Simulation summary

crystal & space group & system & method & remark & isotropic ⁸⁹Y hyperfine coupling a [MHz] & axial ⁸⁹Y hyperfine coupling b (A∥ = a + 2b) [MHz] \\
\hline
cubic Y2O3 & Ia-3 & Ca on Y's site next to F on O's site, charge +1, spin 1/2, on the Y site with 6 O at a mean 2.28 Å, about C1 symmetry, nucleus: Y with 6 O at 2.16 to 2.55 Å, 2.55 Å from the atom with the most spin & hybrid DFT (HSE06) & the isotropic part lacks core polarization & 9.13 & -2.04 \\